| Formula | System | Method | Local spin population from Voronoi analysis [electrons] | s-projected spin magnetization within the atom's PAW sphere [electrons] | p contribution to the site's PAW-sphere spin magnetisation [electrons] | Atomic d spin population ρ_d (PAW sphere) [electrons] |
|---|---|---|---|---|---|---|
| elemental silicon | tin on a lattice site paired with zinc on a lattice site (SnSi–ZnSi), charge -1, spin 1/2, about C3v symmetry, nucleus: Si with 4 Si at 2.35 to 2.36 Å, 3.91 Å from the atom with the most spin, mean of 3 alike | HSE06 | 0.029 | 0.002 | 0.011 | 0.001 |